{"compound": "Cl2 I2 Pb1 Sr1", "space_group": "P1̄, #2", "method": "r2SCAN+rVV10", "remark": "without LO-TO splitting", "highest zone-center phonon frequency [cm⁻¹]": 195}
{"compound": "Pt1 Ti2 W1", "space_group": "Fm3̄m, #225", "method": "HSE", "remark": "without LO-TO splitting", "highest zone-center phonon frequency [cm⁻¹]": 285}